Crystal  Space group  Method  Result
SrCaPdO3  #44  r²SCAN  ρ 5.54 g cm⁻³
CaCeO2Te  I4mm  r²SCAN shifted to the HSE06 gap + SOC  zero-frequency electronic refractive index 3.28; electronic contribution to the dielectric constant 10.8; RI at 589 nm 2.36; Δn (long-wavelength limit) 0.713; optical birefringence at 589 nm 0.652; optical absorption edge at 1 μm⁻¹ (direct transitions only) 0.89 eV
B2 TiOs  #221  r²SCAN  bulk modulus B 264 GPa
Zr5SnP2  #140  r²SCAN  elastic modulus c11 249 GPa; elastic modulus c12 68.2 GPa; elastic modulus c13 82.4 GPa; elastic modulus c33 210 GPa; elastic modulus c44 77.9 GPa; elastic modulus c66 77.9 GPa
LiBBr4  #112  r²SCAN+rVV10 shifted to the HSE06 gap  optical absorption edge at 1 μm⁻¹ (direct transitions only) 6.23 eV; theoretical E_onset − E_g 0.37 eV; optical absorption edge at 10 μm⁻¹ (direct transitions only) 6.74 eV; direct optical absorption coefficient α at λ = 589 nm 0.00 per μm; ideal PCE at 0.5 μm absorber thickness (direct transitions only) 0.0 %
CaAgGa  #62  r²SCAN  DOS(E_F) 0.44 per eV per atom
Ba2GdCu5S6  #12  r²SCAN  minimum copper–sulfur bond distance d_min 2.18 Å; minimum gadolinium–sulfur bond distance d_min 2.74 Å; minimum barium–sulfur bond distance d_min 3.19 Å
Na3Ba3As2P  #189  r²SCAN+rVV10  principal EFG component V_zz at the Na site -0.50 ×10²¹ V/m²; asymmetry parameter η of the Na EFG tensor 0.54; Na quadrupolar coupling constant C_Q (absolute value) 1.26 MHz; maximum sodium nuclear quadrupole resonance (NQR) frequency 0.657 MHz; principal EFG component V_zz at the Ba site 10.5 ×10²¹ V/m²; asymmetry parameter η of the Ba EFG tensor 0.03
Y2ReB6  #55  r²SCAN  absorption cross section per particle volume (C_abs/V) for a small sphere immersed in water, 400 to 700 nm 10 μm²/μm³; absorption cross section per particle volume (C_abs/V) for a small sphere immersed in water, 700 to 1350 nm 5.9 μm²/μm³
BaPdAg2  #63  r²SCAN  average Bader charge of Ba 1.26 e; average Bader charge of Pd -0.58 e; average Bader charge of Ag -0.34 e
Pt8Zn2Sb  #12  r²SCAN  absorption cross section per particle volume (C_abs/V) for a small sphere immersed in water, 400 to 700 nm 15 μm²/μm³; absorption cross section per particle volume (C_abs/V) for a small sphere immersed in water, 700 to 1350 nm 4.0 μm²/μm³
PtN2Se2  #12  r²SCAN+rVV10  closest N–N contact distance 1.09 Å; minimum platinum–selenium bond distance d_min 2.51 Å